Computed values

crystal, symmetry, system, experimental value, functional, remark, highest-frequency Γ mode without LO–TO splitting [cm-1]
TlCl, "Fm-3m, No. 225", +0.75% [001] uniaxial strain, "unstrained TlCl (Pm-3m): zone-centre TO phonon = 63.7 cm⁻¹ (single crystal, 298 K)", PBE, without LO-TO splitting, 62